Computed values

When ZrTi5Pd6 (Cmmm) is calculated with DFT-r2SCAN, the states at the Fermi level is 0.86 per eV per atom.